Cd3Hg3Se2Te4 (P3m1) by Stillinger-Weber (force field) → bulk modulus 46 GPa
PtHfS₂Se₂ (#10) by MACE-MPA-0+D3(BJ) (machine-learned potential) → bulk modulus 44 GPa
NbTaZrN₃ (#38) by PET-OMat-S (machine-learned potential) → bulk modulus 296 GPa
Sn₃SSe₅ (#156) by PET-OMat-S+D3(BJ) (machine-learned potential) → bulk modulus 32 GPa
AlSc₅N₆ (#12) by DFT-PBEsol → bulk modulus 217 GPa
Pd by DFT-PBEsol → bulk modulus 204 GPa; vs expt.: bulk modulus = 187 GPa (fcc)
MoSeTe (#186) by PET-OMat-S+D3(BJ) (machine-learned potential) → bulk modulus 55 GPa
antiperovskite Cr3GaN (Pm-3m) by DFT-PBEsol → bulk modulus 262 GPa